Computed values

crystal & case & method & average Cr–O(phosphoryl) bond length [Å] & average chromium–water bond length [Å] & number of solute–outer water hydrogen bonds with the solute as donor & number of HOH···solute hydrogen bonds from the outer waters \\
\hline
[Cr(H$_2$PO$_4$)(H$_2$O)$_5$]²⁺(aq) & octahedral, quartet, ligand bound by 1 phosphoryl O, protonated at phosphoryl O ×2; ligand, in any protonation state: phosphate & B3LYP-D4/C-PCM with 12 explicit outer waters & 1.924 & 2.010 & 10 & 3 \\